compound, space group, case, functional, remark, result
a-In-Zn-O (cation ratio In:Zn = 1:5), -, "Zn atom (bonded to 4 O; 2.49 Å from the defect) at an O vacancy (charge 0; the missing O was bonded to 2 In and 2 Zn; nearest metals In at 1.5 Å, Zn at 2.0 Å, In at 2.5 Å, Zn at 2.5 Å and Zn at 3.3 Å)", r²SCAN, such values missed their lab check; a learned potential made the glass; includes a lasting rearrangement of the glass, nuclear quadrupole coupling constant C_Q of ⁶⁷Zn 34.4 MHz; quadrupole asymmetry parameter η 0.27
"La–K co-substituted SrZrO3 perovskite, 1 La + 1 K on Sr sites in a 8-f.u. cell", -, "lowest arrangement found, stress-free, space group Pm, pseudocubic axes a ≤ b ≤ c, single domain at 0 K and fixed strain", LDA, "not checked against measurements; the cell is polar, so this may be a frozen ferroelectric's response", b-axis large-signal dielectric constant κ for a ±1 MV/cm field swing 33.9; electric-field-induced polarisation at 1 MV/cm along the stiffer of +b and −b 2.91 μC/cm2; dielectric energy density at 1 MV/cm applied in the less easily polarised sense of the b axis 1.44 J/cm³; induced polarisation along the b axis at 1 MV/cm (softer polarity) 2.92 μC/cm2; charged energy density for a b-axis field of 1 MV/cm with the dielectrically softer polarity 1.46 J/cm³
a-In–Ga–Zn–O with cation ratio In:Ga:Zn = 10:1:1, -, "Zn atom (bonded to 4 O; 2.75 Å from the defect) at interstitial H (charge -1; as H on metal; nearest metals In at 1.8 Å, Zn at 2.7 Å, In at 2.9 Å, In at 3.3 Å and Ga at 3.3 Å)", r²SCAN, "not checked against measurements; a learned potential made the glass; the structure isn't a minimum in HSE06; usually not the lowest form at this charge; without the cell's charged background, about 0.2 eV higher per unit of positive charge; with the core hole its sign may differ", initial-state contribution to the Zn 1s binding energy shift from the average over Zn atoms in the defect-free film 0.01 eV; defect-induced initial-state shift in the Zn 1s binding energy of the same atom -0.03 eV
bare Ta(110) slab, -, "surface Ta atom (bonded to 10 Ta, and to Ge of the adsorbate; level with the adsorbate-free surface's top heavy atom) beside reacted GeH4 (split into GeH (on Ta) and 3 × H (on Ta)), coverage 0.81 per nm²", r²SCAN+rVV10, other products may be lower, length of the shortest tantalum–tantalum bond 2.74 Å; longest Ta-Ta bond distance 3.59 Å; Ta(surface)-Ge(adsorbate) bond distance 2.57 Å
O adatom layer on the (100) face of iridium, -, 1.19 nm² cell, RPBE//rev-vdW-DF2, -, "ΔE_f per adsorbate at 0.8 nm^-2 vs. O2(g), mean -1.69 eV; ΔE_f per adsorbate at 2.5 nm^-2 vs. O2(g), mean -1.71 eV; ΔE_f per adsorbate at 5.0 nm^-2 vs. O2(g), mean -1.71 eV; ΔE_f per adsorbate at 7.6 nm^-2 vs. O2(g), mean -1.62 eV; ΔE_f per adsorbate at 10.1 nm^-2 vs. O2(g), mean -1.43 eV; ΔE_f per adsorbate at 13.4 nm^-2 vs. O2(g), mean -1.29 eV"
Mo, Im-3m, "pair of substitutional ruthenium (replacing molybdenum) and interstitial oxygen atoms, 108-site supercell, 2.75 Å apart, sharing no host neighbours, O beside 5 Mo", RPBE on rescaled r²SCAN geometries, "not checked against measurements; the interaction reaches far, so further shells and periodic images may matter", pair binding energy (positive when binding is favorable) 0.217 eV
zinc-blende AsGa, -, "As-site Si adjacent to a Ga vacancy (SiAs–VGa), net spin 1 μB at charge -1 and 0 μB at charge -2", HISS, one charge is never the lowest (negative U); this method missed its lab check, double acceptor level (-/2-) above E_v 0.62 eV; double acceptor level (-/2-) below E_c 1.10 eV
amorphous Ga-Zn oxide (Ga:Zn = 1:1), -, "O atom (bonded to 3 Ga; to 2 Ga without the defect; 3.59 Å from the defect) at an O vacancy holding one H (charge +1; as H on metal; the missing O was bonded to 2 Ga and 1 Zn; nearest metals Zn at 1.9 Å, Ga at 2.0 Å, Ga at 3.1 Å, Zn at 3.3 Å and Zn at 3.5 Å)", r²SCAN, "not checked against measurements; a learned potential made the glass; without the cell's charged background, about 0.2 eV higher per unit of positive charge; with the core hole its sign may differ", initial-state contribution to the O 1s binding energy shift from the average over O atoms in the defect-free film -0.20 eV; defect-induced initial-state shift in the O 1s binding energy of the same atom 0.32 eV